Task: estimate the HSE06 result for one added water molecule (whole or as two hydroxyls) in amorphous In-Ga oxide (In:Ga = 3:1) (mean over sites beside voids) (remark: a learned potential made the glass; not checked against measurements, and a related check on crystals missed).
Answer: energy change on splitting the molecule into two hydroxyl groups -0.64 eV

Q: What does r2SCAN give for diffusion of interstitial I in scandium trialuminide (Al3Sc) (space group Pm-3m) (stable configuration: substitutional I on the Al sublattice plus the ejected Al atom) (remark: not checked against measurements; the small cell strains the interstitial, raising its energy; the small cell strains the saddle, raising its energy)?
A: The classical energy barrier to three-dimensional migration (no ZPE) is 1.34 eV and the zero-point-corrected energy barrier to three-dimensional migration is 1.34 eV.

Task: estimate the PBEsol result for antisite disorder in titanium monoaluminide (TiAl) (space group P4/mmm) (long-range order parameter S = 0.90, with 1 fully ordered and 0 fully disordered).
Answer: typical nearest-neighbour Al–Al separation 2.79 Å, typical interatomic distance from aluminum to the closest titanium atom 2.79 Å and typical nearest-neighbour Ti–Ti separation 2.79 Å

Task: estimate the LAK on r²SCAN geometries result for an In atom (neighbours O at 2.09, 2.11, 2.13, 2.16 and 2.19 Å; nearest metal Zn at 3.03 Å; 4.77 Å from the defect) at an O vacancy (charge +1; the missing O was bonded to 2 Ga and 1 Zn; nearest metals Ga at 1.7 Å, Zn at 2.0 Å, Ga at 2.3 Å, Zn at 3.0 Å and In at 3.1 Å) in amorphous In-Ga-Zn-O (In:Ga:Zn = 2:1:2) (remark: not checked against measurements; a learned potential made the glass; it may ionize in a larger cell; the isotropic part lacks core polarization; this form is never the stable one in HSE06).
Answer: isotropic hyperfine interaction with the indium-115 nucleus 177 MHz, ¹¹⁵In HFCC (smallest-magnitude principal component) 173 MHz, principal ¹¹⁵In hyperfine coupling constant of intermediate magnitude 173 MHz and ¹¹⁵In A-tensor principal value (largest by absolute value) 186 MHz

Task: estimate the DD-r²SCAN result for a Mg–H defect pair (Mg_Al–H_i) in corundum (aluminium oxide) (minimum-energy configuration at every charge state) (remark: the pair may not be bound; not checked against measurements).
Answer: relaxation volume ΔV_rel of the -2 charge state, Fermi energy at the valence band edge 10.3 Å^3, defect relaxation volume in charge state -2 at E_F = E_CBM -5.8 Å^3, change in formation energy per unit tensile biaxial strain in the (001) plane for charge state -2 with the Fermi level at the valence band maximum -601 meV/%, strain derivative of the defect formation energy for uniaxial stress along [100] (tensile strain positive), charge state -2, E_F at the VBM, minimum over defect orientations -238 meV/% and max. dE_f/dε over orientations (uniaxial stress ∥ [100], tensile ε > 0, q = -2, E_F = E_VBM) -196 meV/%

Task: estimate the HSE06-D3(BJ)//r²SCAN+rVV10 result for the reaction SiH3CH3(g) + H* → SiH2CH3* + H2(g) (exchange with a surface group; the two bonds swap partners) at a surface Ge atom next to Si on H-passivated Si(001)-2×1 (cell area 2.36 nm²) (remark: not checked against measurements; a state may be no true minimum).
Answer: reverse energy barrier from the product state before desorption 2.17 eV

Task: estimate the RPBE + harmonic transition-state theory on rescaled r²SCAN geometries and vibrations result for diffusion of interstitial S in titanium disilicide (TiSi2) (space group Fddd) (stable configuration: substitutional S plus the Si it ejects, parallel to [001], the direction of highest diffusivity, shortest cell edge a, longest c) (remark: not checked against measurements; most of the impurity would be trapped at vacancies, so a measured diffusivity would be lower).
Answer: log₁₀[D(100 °C)/(m² s⁻¹)] -21.1, log₁₀[D(400 °C)/(m² s⁻¹)] -14.5, log₁₀[D(800 °C)/(m² s⁻¹)] -11.5, activation energy for diffusion from the Arrhenius slope at 400 °C 1.10 eV and common logarithm of the diffusion frequency factor D₀ in m²/s at 400 °C -6.3

Task: estimate the transition-state theory on rev-vdW-DF2//r²SCAN+rVV10 result for the reaction [C6H5N]H* + Ta(NtBu)(NMe2)3 → [C6H5N]Ta(NtBu)(NMe2)2* + HNMe2 (Ta(NtBu)(NMe2)3 = (tert-butylimido)tris(dimethylamido)tantalum) at a full inhibitor layer of aniline (bound by aniline → C6H6N* + ½ H2; 2.0 per nm²) on bare tungsten(110) (1.48 nm² surface unit cell, gas-phase pressure of 10 Pa) (remark: not checked against measurements; with estimated vibrations).
Answer: log10 of the net turnover frequency in s⁻¹ at 150 °C, neglecting competing reactions -6.0, log10 of the net turnover frequency in s⁻¹ at 250 °C, neglecting competing reactions -6.2 and log10 of the net turnover frequency in s⁻¹ at 350 °C, neglecting competing reactions -6.3

Task: estimate the r²SCAN on r²SCAN+rVV10 geometries result for a Cl atom (bonded to Mo; one of 2 alike) of intact adsorbed MoO2Cl2 on Si(100)-(2×1), with one OH and one H on each dimer, and every OH on the same side of the row (coverage 0.85 per nm²) (remark: at best metastable, as a reacted form is lower; less sure, as electrons probably drifted into a level that the hole pulls down).
Answer: Bader charge of Cl with the core hole (hole charge included) 0.10 e and ΔN_Bader of the adsorbate (core-hole state minus ground state, overestimates charge transfer) 0.26

Task: estimate the r²SCAN-D4/SMD//B3LYP-D4 with no outer waters result for the aqueous conversion of [Al(C10H12N2O8)]⁻ (distorted octahedral, singlet, ligand bound by 2 amine N and 4 carboxyl O) to [Al(C10H12N2O8)(H2O)]⁻ (octahedral, singlet, ligand bound by 2 amine N and 3 carboxyl O) (balanced by liquid water; ligand, in any protonation state: ethylenediaminetetraacetate) (remark: not checked against measurements).
Answer: ΔG⦵ at 25 °C 15.2 kJ mol⁻¹

Task: estimate the harmonic transition-state theory on rev-vdW-DF2 result for HI_ads + O_ads → OH_ads + I_ads on silicon-terminated PtSi(011) (indexed with b < a < c) (remark: this method missed its lab check on barriers; the surface itself rearranges).
Answer: lg(k_f/s⁻¹) at 200 °C, site-normalised, unit coverages 12.0, lg(k_f/s⁻¹) at 300 °C, site-normalised, unit coverages 11.9, lg(k_f/s⁻¹) at 400 °C, site-normalised, unit coverages 11.8 and log10 of the reverse reaction rate per site in s⁻¹ at unit coverages and 300 °C -7.8

Task: estimate the r²SCAN+rVV10 result for an O atom (bonded to C, and to Hf of the surface; O-C 1.18 Å, O-surface Hf 2.43 Å) of intact adsorbed CoCp(CO)2 on (-111)-oriented monoclinic HfO2 after surface hydroxylation (2.3 × 10¹⁴ terminal and 2.3 × 10¹⁴ bridging OH groups/cm²) (coverage = 0.76/nm2) (remark: a bond of the surface opens).
Answer: height along the surface normal, measured from the adsorbate-free slab's topmost heavy atom 0.5 Å

Task: estimate the r2SCAN result for a free-standing 0.71 nm thick (111) film of gold (Au) (space group Fm-3m) (3 monolayers) (remark: not checked against measurements).
Answer: energy per atom relative to the bulk crystal at 0 K 0.270 eV per atom and effective surface energy γ_eff at 0 K (excess energy per nominal area) 0.88 J m⁻²

Q: What does HSE06 give for Sn on Hf's site in HfSiO4 (space group I41/amd) (in its lowest form at each charge) (remark: the supercell may bias an open shell's anisotropy; not checked against measurements)?
A: The (+1/0) charge transition level above the VBM at -1.5% hydrostatic volume change is 0.027 eV, the (+1/0) charge transition level above the VBM at +1.5% hydrostatic volume change is 0.084 eV, the CTL (+1/0) referenced to the valence band edge, -2% in-plane biaxial strain on (001) is 0.048 eV, the CTL (+1/0) referenced to the valence band edge, +2% in-plane biaxial strain on (001) is 0.066 eV, the (+1/0) charge transition level above the VBM at -1% strain under uniaxial stress along [100], most favorable defect orientation is 0.056 eV and the (+1/0) charge transition level above the VBM at +1% strain under uniaxial stress along [100], most favorable defect orientation is 0.061 eV.

Task: estimate the collision-limit rate theory on ωB97M-V//ωB97X-D3(BJ) result for the gas-phase abstraction SiH4 + Br → SiH3 + HBr (remark: no saddle was found, and the real rate may be far lower).
Answer: log10 of an upper limit on the rate constant (cm³ molecule⁻¹ s⁻¹) at 100 °C in the high-pressure limit -11.5, log10 of an upper limit on the rate constant (cm³ molecule⁻¹ s⁻¹) at 200 °C in the high-pressure limit -10.6, log10 of an upper limit on the rate constant (cm³ molecule⁻¹ s⁻¹) at 300 °C in the high-pressure limit -10.0 and log10 of an upper limit on the rate constant (cm³ molecule⁻¹ s⁻¹) at 400 °C in the high-pressure limit -9.7

Q: What does LDA give for LaLuO3 with the perovskite structure (biaxially strained (001) film, ε = -1%, space group P21/m, pseudo-cubic frame with a ≤ b) (remark: not checked against measurements)?
A: The unit-cell edge length a is 4.063 Å, the unit-cell edge length b is 4.063 Å, the cell length c is 4.142 Å, the V_f.u. is 68.36 Å^3, the average M–X–M angle between connected octahedra is 142.5 ° and the maximum deviation from 90° of the angles between lattice vectors is 1.7 °.